First-principles data

When a surface Ti atom (bonded to 5 O, and to O of the adsorbate; 1.4 Å below the adsorbate-free surface's top heavy atom) beside the adsorbed product of the step O-TiF3* + H2O → O-TiF2(OH)* + HF (earlier: TiF4 binds at O-H and loses F as HF) on hydroxylated anatase TiO2(001), with 4.7 terminal OH per nm² (coverage 0.78 per nm²) is calculated with r²SCAN+rVV10 (remark: the real surface's full reconstruction is left out; the product may have lower forms), the d_min(Ti–O) is 1.79 Å, the longest Ti–O bond is 2.06 Å and the r(Ti_surf–O_ads) is 2.07 Å.